Computed values

| crystal | space group | case | functional | remark | surface energy [J/m2] |
|---|---|---|---|---|---|
| AgS₂Y | #5 | (100)-oriented surface, 13.3 Å film | r²SCAN+D3(BJ)-ATM | - | 0.74 |
| Ge₂LuMn₂ | #139 | (100)-oriented surface, 3.8 Å film | r2SCAN meta-GGA | doubtful | 1.43 |
| MgTiN2 | R-3m | (11-20) surface, 13.5 Å film | DFT-LDA | doubtful: it includes the strain energy of another functional's geometry | 2.69 |
| Bi₂Co₂ScTa | #31 | (100)-oriented surface, 6.4 Å film | r²SCAN+rVV10 | - | 1.81 |